Calculated properties

adsorbate-free Si(001)-(2x1), band of the P-H stretch of PH2 bonded to Si (2 modes per cell) at the reacting site after the step PH3(g) → PH2* + H* (at the two atoms of one dimer (bare Si and bare C)), slab model with a cell area of 2.4 nm²
functional: PBEsol
remark: not checked against measurements; the product may have lower forms; rough, from few k-points
I_IR per cell (in-plane, x + y): 14 km/mol

α-cristobalite SiO2(101) with 4.9 single silanols per nm², band of the torsion of NH2 bonded to Hf (mixed with the motion of the slab's own bonds; one mode per cell) at the reacting site after the step O-HfCl3* + NH3 → O-HfCl2(NH2)* + HCl (earlier: HfCl4 binds at O-H and loses Cl as HCl), 1.6 nm² cell
functional: PBEsol
remark: not checked against measurements; the product may have lower forms; less sure, as it couples to atoms that were held
infrared band strength per cell for out-of-plane polarisation: 5.2 km/mol